First-principles data

| crystal | space group | system | theory | remark | density of states within about 0.2 eV of the Fermi level [states/eV per atom] |
|---|---|---|---|---|---|
| NbRu2Al | P4/mmm | (110) surface, 8.8 Å film | PW91 | doubtful | 0.571 |
| TiSi | - | (001) film, about 10 Å thick | DFT (PBEsol) | - | 0.846 |